Simulation summary

formula, space group, method, remark, energy of mixing from Sn2Te3 and Sn2S3 in the P-3m1 structure [meV/atom]
Sn2TeS2, C2/m, HSE06, doubtful: it includes the strain energy of another functional's geometry, 15.89